r2SCAN predicts that rhombohedral MoAl5 in #167 has an average DOS within approximately ±0.4 eV of the Fermi level of 0.229 states/eV per atom.